* intermetallic Ca2Al3 (Fdd2, #43): PET-OMAD-S (machine-learned potential) bulk modulus 42 GPa
* Sr3Co2O6 (strontium cobalt oxide) (I4/mmm, #139): PET-OMat-S (machine-learned potential) bulk modulus 83 GPa
* intermetallic PdAuZn (I4mm, #107): DFT (PBEsol) bulk modulus 166 GPa
* AsInSeZn (R3m, #160): MACE-MPA-0 (machine-learned potential) bulk modulus 54 GPa
* CsInCdBr6 (P312): MACE-MPA-0 (machine-learned potential) bulk modulus 12 GPa
* YTi3B8 (yttrium titanium boride) (P6/mmm, #191): r2SCAN meta-GGA bulk modulus 228 GPa
* ordered Ta1.5Nb0.5V3Al (R3m, #160): PET-OMat-S (machine-learned potential) bulk modulus 171 GPa
* HfZrN (P3m1): PET-OMat-S (machine-learned potential) bulk modulus 152 GPa
* VMg3Se4 (vanadium magnesium selenide) (P-43m, #215): DFT (PBEsol) bulk modulus 22 GPa
* ordered Zn0.75Cd0.25S0.25Se0.5Te0.25 (Pm, #6): Stillinger-Weber (force field) bulk modulus 72 GPa
* Ag2SSnTe2 (Cmc21, #36): PET-OMat-S (machine-learned potential) bulk modulus 39 GPa
* intermetallic Cu6MgAl (P-6m2, #187): DFT (PBEsol) bulk modulus 133 GPa